First-principles data

InScSe3 in P63/mmc, #194, (11-20) facet, 6.5 Å film
functional: GGA-PBEsol
calculated smallest direct gap: 0.776 eV